DFT results

Compound; Space group; Case; Theory; Result
orthorhombic Hg2SiO4; Fddd; nanosheet, 1-layer slab; PBE+D3(BJ); ionization potential 6.65 eV
monoclinic ordered Hf0.5Zr0.5N; C2/m; O-for-N substitution (next to 2 Hf and 4 Zr), x_O = 12.5%; DFT (PBEsol); DOS within ~0.4 eV of EF 0.308 states/eV per atom
cubic SrTiO3; Pm-3m; Fe substituting for Ti, 1 in 8; DFT (PBE); energy of substitution 6.17 eV
tetragonal BaPbTi2O6; I4mm; -; DFT (PBEsol); "unit-cell edge length a 5.556 Å; lattice parameter c 8.221 Å"